First-principles data

O(2×1)/Mo(110) with threefold-hollow adsorption at θ_O = 0.5, C atom (bonded to 3 H and N; one of 3 alike) of intact adsorbed NMe3, surface coverage 0.89 nm⁻²
functional: r2SCAN ΔSCF on r2SCAN+rVV10 geometries
remark: its lab check passed, but had no case like this
core-level C 1s binding energy (from the Fermi level, calibrated to one measured line): 285.50 eV

reaction Ru(acac)2(CO)* → Ru(acac)2* + CO* on Ru/Si-terminated CsCl-type RuSi(110), acac: acetylacetonate
functional: harmonic transition-state theory on r2SCAN+rVV10//rev-vdW-DF2
remark: the same calculation in rev-vdW-DF2 missed its lab check on barriers
log10 of the forward rate constant in s⁻¹ (200 °C): 1.0
log10 of the forward rate constant in s⁻¹ (300 °C): 3.2
log10 of the forward rate constant in s⁻¹ (400 °C): 4.8
log10 of the backward rate constant in s⁻¹ (300 °C, per site at unit coverages): 0.5